Computed values

Compound  Space group  Case  Theory  Remark  Conduction band minimum below the vacuum level [eV]  experiment
rhombohedral BaSnPCl  R3m, rhombohedral  isolated sheet, 2 layers  LAK  doubtful  3.40  -
Cs2SnI6  Fm-3m  (111) surface, 20.9 Å film  GGA-PBE  -  5.30  -
β-LiGaO2  -  (1 0 0) facet, 8.1 Å film  HSE06@PBE  -  3.33  -
wurtzite AlAs  P63mc, hexagonal  (10-10) facet, 6.9 Å film  LDA  -  3.91  AlAs (F-43m): electron affinity = 3.5 eV (approximate value)